Calculated properties

## Mg2Cd4Se5S (P1, No. 1)
HSE06 results
crystal density: 4.663 g/cc
average nearest-neighbor distance ⟨dNN⟩: 2.565 angstrom
lattice constant a: 7.379 angstrom
b: 7.393 angstrom
lattice parameter c: 7.396 angstrom
Cd-site bond length averaged over the 4 nearest neighbours: 2.637 angstrom

## La2Pt4InPb3 (P-4m2)
r2SCAN results
electronic density of states near the Fermi level (within about 0.2 eV): 0.525 states/eV per atom

## In6TeSe2S3 (P3m1, No. 156), -3% uniaxial strain parallel to [11-20]
rev-vdW-DF2 results
calculated band-gap energy: 0.00 eV

## Cs2HgPo2 (C2/m, No. 12)
MN12-SX results
calculated band-gap energy: 1.21 eV

## CoPt2Cu2Al (Fmm2, No. 42), under an applied pressure of 6 GPa
r2SCAN results
remark: doubtful: the cells may be in different spin or electronic states, so their differences needn't come from the stated change
magnetic moment per atom: 0.31 μB/atom

## In2B4PSb5 (P3m1, No. 156)
r2SCAN results
volume: 22.2 Å^3/atom

## CCl2F2 (Fdd2, No. 43)
HSE06+D3 results
volume: 20.8 Å^3/atom

## CuSiAsS (R3m, No. 160)
HSE06 results
calculated minimum vertical band gap: 1.313 eV